Calculated properties

transition-state theory on r²SCAN+rVV10 gives MoO2Cl2 adsorbed on a full inhibitor layer of (dimethylamino)trimethylsilane (bound by SiMe3(NMe2) + H* → SiC3H9* + C2H7N; 2.7 per nm²), less one molecule per cell, on OH-terminated a-MoO3 (4.1 OH/nm²) as a model for molybdenum native oxide (lateral cell area: 1.46 nm²) (remark: not checked against measurements; one patch of a glass that a learned potential made; with estimated vibrations) an Arrhenius activation energy of molecular desorption at 400 °C of 0.94 eV, a lg(A/s⁻¹) for desorption of the undissociated molecule, T = 400 °C of 18.1, a common logarithm of k_des in s⁻¹ for the molecularly adsorbed species leaving intact at 250 °C of 9.1, a common logarithm of k_des in s⁻¹ for the molecularly adsorbed species leaving intact at 400 °C of 11.1 and a common logarithm of k_des in s⁻¹ for the molecularly adsorbed species leaving intact at 550 °C of 12.4.
r²SCAN with HSE06 band edges predicts that Cu on Ti's site in cubic SrTiO3 (Pm-3m) (remark: this method missed its lab check on levels) has a no-phonon line energy for hole trapping by the defect in charge state -2 of 1.81 eV, a Franck–Condon relaxation energy on hole trapping by the -2 charge state of 0.71 eV, an average phonon energy for hole capture in charge state -2 of 71 meV, a Huang–Rhys factor (lower bound) for hole capture in the -2 charge state of 10.0, a crossing-point barrier for nonradiative multiphonon hole capture by the center in charge state -2 of 0.43 eV and a free-to-bound emission linewidth at 300 K (hole capture in charge state -2) of 0.56 eV.
rev-vdW-DF2 gives surface-bound MoNF3 on (001)-oriented, Mo/N-terminated beta-phase Mo2N a shortest Mo-Mo bond length at the adsorbate/surface interface of 2.72 angstrom, a shortest F-Mo distance (adsorbate F, surface Mo) of 2.10 angstrom, a shortest N-Mo distance (adsorbate N, surface Mo) of 2.02 angstrom, a longest Mo–F bond in the adsorbed species of 2.19 angstrom and an adsorbate Mo–N bond length of 1.75 angstrom.
r²SCAN+rVV10 predicts that tetrakis(dimethylamido)hafnium adsorbed on a full inhibitor layer of acetic acid (bound by AcOH + OH* → C2H3O2* + H2O; 5.7 per nm²) on native cobalt oxide, modelled as wurtzite CoO(0001) with 5.7 bridging OH/nm² (lateral cell area: 1.40 nm²) (remark: not checked against measurements) has an energy of molecular adsorption, with negative values meaning bound of -0.58 eV.
LAK on r²SCAN geometries predicts that a Ga atom (bonded to 6 O; 3.05 Å from the defect) at interstitial H (charge -1; as H on metal; nearest metals In at 1.8 Å, In at 1.8 Å, Ga at 2.7 Å, Ga at 3.1 Å and In at 3.2 Å) in am-InGaZnO4 (remark: such values missed their lab check; a learned potential made the glass; usually not the lowest form at this charge) has a gallium-71 quadrupolar coupling C_Q of -18.0 MHz.
r²SCAN gives an O atom (bonded to 3 Ga; 2.73 Å from the defect) at an O vacancy holding one H (charge -1; as H on metal; the missing O was bonded to 2 Ga and 2 Zn; nearest metals Ga at 1.4 Å, Ga at 1.7 Å, Ga at 2.1 Å, Ga at 3.0 Å and Ga at 3.6 Å) in amorphous gallium zinc oxide with an atomic Ga:Zn ratio of 5:1 (remark: such values missed their lab check; a learned potential made the glass; metals trap two of the electrons, and in HSE06 such forms are almost never as stable as charge +1) a C_Q(¹⁷O) of 6.01 MHz and an asymmetry parameter of the nuclear quadrupole interaction of 0.47.
RPBE ΔSCF on r²SCAN+rVV10 geometries gives a Si atom (in H4NSi3; bonded to H and N, and to 2 Ir of the surface) of reacted trisilylamine (split into H4NSi3 (on Ir and O) and 5 × H (on Ir)) on Ir(111)-(2×2)-O (θ = 1/4, fcc sites) (θ = 0.98 nm⁻²) (remark: its lab check passed, but had no case like this; other products may be lower) a BE(Si 2p3/2) relative to the Fermi edge with single-line experimental calibration of 100.53 eV.
ωB97M-V//ωB97X-D3(BJ) predicts that the gas-phase dissociative electron attachment e⁻ + Co(C2Me2)(CO)(NO) → Co(C2Me2)(CO) + NO⁻ (C2Me2: 2-butyne) (remark: not checked against measurements; spin-contaminated) has an Eth (thermochemical, 0 K) of 1.74 eV.
PBEsol on HSE06 geometries predicts that a Si dangling bond (backed by three Si) (charge -1; 0.4 Å into the Si from the Si/SiO2 interface at the channel's lower face; nearest its centre are Si at 0.0 Å, Si at 2.3 Å and Si at 2.4 Å) in a stack of Al-doped HfO2/SiO2 on Si(001) (remark: atoms' shifts narrowly missed their lab check; one small model of the interface) has a change in initial-state Si 2p binding energy caused by the defect at one atom 0.0 Å from its centre of -0.89 eV, a change in initial-state Si 2p binding energy caused by the defect at one atom 2.3 Å from its centre of -0.41 eV, a defect-induced Si 2p core-level binding energy shift (initial-state approximation, single atom at 2.4 Å from the defect centre, lower-valued of 2 groups there) of -0.49 eV, a defect-induced Si 2p XPS binding energy shift in the initial-state approximation for the one atom of the higher-valued of 2 types located 2.4 Å from the center of the defect of -0.42 eV, a change in initial-state O 1s binding energy caused by the defect at one atom 3.2 Å from its centre of -0.40 eV and a change in initial-state O 1s binding energy caused by the defect at one atom 3.3 Å from its centre of -0.16 eV.
r²SCAN+rVV10 gives a freestanding (011)-oriented ZrO2 thin film 8 cation layers thick, cut from the ferroelectric orthorhombic Pca2_1 phase (polarization along c, HCl adsorbed on both sides, 3 per side per 38 Å² surface cell) (remark: not checked against measurements; it may have no barrier to the lower form; only metastable) a percent change in the distance between cation planes 1 and 2 with respect to the bulk (counting from the positively polarized surface) of -9.2 %, a percent change in the distance between cation planes 2 and 3 with respect to the bulk (counting from the positively polarized surface) of 4.3 %, a percent change in the distance between cation planes 3 and 4 with respect to the bulk (counting from the positively polarized surface) of -0.1 %, a percent change in the distance between cation planes 4 and 5 with respect to the bulk (counting from the positively polarized surface) of 2.4 %, a percent change in the distance between cation planes 5 and 6 with respect to the bulk (counting from the positively polarized surface) of -1.5 % and a percent change in the distance between cation planes 6 and 7 with respect to the bulk (counting from the positively polarized surface) of 7.0 %.
r²SCAN predicts that chlorine at an interstitial site (Cl_i) in α-calcium fluoride has a chlorine Bader net charge at a total defect charge of +1 of 0.35 e and a chlorine Bader net charge at a total defect charge of -1 of -0.75 e.
LAK on r²SCAN geometries predicts that a Ga atom (bonded to 4 O; 3.98 Å from the defect) at interstitial H (charge -1; as H on metal; nearest metals Zn at 1.7 Å, Zn at 1.7 Å, Ga at 2.8 Å, Ga at 3.0 Å and Ga at 3.4 Å) in amorphous 1:3:2 indium-gallium-zinc oxide (remark: such values missed their lab check; a learned potential made the glass; usually not the lowest form at this charge) has a gallium-71 quadrupolar coupling C_Q of 17.9 MHz.
GGA-PBEsol gives non-polar orthorhombic (Pbcn) HfO2 with Ce on 12.5% of the cation sites (stress-free, one quasi-random Hf28Ce4O64 cell) (remark: not checked against measurements) a relative energy (polar Pca2_1 phase = 0) of 61.8 meV per formula unit.
CCSD(T)//ωB97X-D3(BJ) gives the gas-phase dissociative ionization e⁻ + GaH2(NMe3) → GaH(NMe3) + H⁺ + 2 e⁻ (remark: not checked against measurements) an Eth (thermochemical, 0 K) of 15.62 eV.
r²SCAN + Landauer transport predicts that the rock-salt TaC(001) / hcp Ru(0001) junction (sequence from the lowest layer up, 3:5 near-coincidence of surface cells, strains within 2.5%, 14° rotation between one crystal's close-packed rows and the next's) (remark: this method missed its lab check on sharp joins of pure metals; an idealized interface) has a specific resistance of 1.08 fΩ m², a mean electron reflection coefficient for incidence from the bottom TaC layer of 44.5 %, a mean electron reflectivity seen from the upper Ru of 69.2 % and a specific Landauer conductance (per unit area) of 0.5286 ×10¹⁵ S/m².
ωB97X-D3(BJ) gives an intermediate in the gas-phase formation of NbH(CH3O)4 and AlH2(CH3O) from Nb(CH3O)5 and AlH3 via ligand exchange (singlet state, old and new bonds both present) a ΔS with respect to the free reactants at 298 K and 1 bar of -169.2 J/(mol K), a r_Nb–Al (extra reactant–reactant bond) of 2.95 angstrom, a Mayer bond order (MBO) of the additional Nb–Al bond linking the reactants of 0.23 and a Hirshfeld fragment charge (first reactant) of 0.16 e.